According to DFT (PBEsol), Ag<sub>2</sub>ZnCl<sub>4</sub> in No. 39 has a density of 4.088 g/cm³, a mean distance to the nearest neighbour of 2.347 Å, a lattice constant a of 7.860 Å, a lattice constant b of 7.514 Å and a lattice constant c of 11.63 Å.